First-principles data

| compound | space group | system | method | ionization potential (IP) [eV] |
|---|---|---|---|---|
| LaBaNO (11-20) | R3m, no. 160 | slab thickness = 11.3 Å | r2SCAN meta-GGA | 2.13 |
| Bi2AcLi2Rb (11-20) | P-3m1, no. 164 | slab thickness = 7.3 Å | r2SCAN meta-GGA | 3.49 |